Computed values

1. Ga8Al7Ge2SiAs14 (Fmm2), (100) surface: RPBE (remark: on the Ga2Al2GeAs3 side of (100), N next to Al, H to Ge) barrier to splitting adsorbed NH3 in RPBE 1.02 eV, transition-state energy for splitting NH3 in RPBE -0.06 eV, energy of NH3's fragments side by side in RPBE -0.43 eV